DFT results

| formula | symmetry | system | functional | remark | ideal strength in compression (first peak of true stress vs. strain) [GPa] | compressive ε_eng at σ_peak [%] |
|---|---|---|---|---|---|---|
| GaN | P63mc | wurtzite structure, in compression along [0001], other stresses relaxed | DFT-PBEsol | not checked against measurements | 30.9 | 12 |